According to DFT-LDA, an atomically thin sheet of W2Ta2S4Te3Se has a near-Fermi-level density of states (DOS, window half-width ≈ 0.2 eV) of 0.631 states/eV per atom.
At the r2SCAN+SOC level, RuWN in I-4m2 shows a near-Fermi-level density of states (DOS, window half-width ≈ 0.2 eV) of 0.724 states/eV per atom.
At the DFT (PBEsol) level, ZrCu2P2 in P-3m1 (uniaxially strained by +2.4% along [0001], zero transverse strain) shows a near-Fermi-level density of states (DOS, window half-width ≈ 0.2 eV) of 0.156 states/eV per atom and a ΔE vs. the undeformed cell of 5.875 meV per atom.
According to DFT (PBE), ζ′-SnAu5 (-1% [11-20] uniaxial strain) has a near-Fermi-level density of states (DOS, window half-width ≈ 0.2 eV) of 0.284 states/eV per atom, a ΔE vs. the undeformed cell of 0.306 meV per atom and a uniaxial tensile stress (negative in compression) of -0.533 GPa.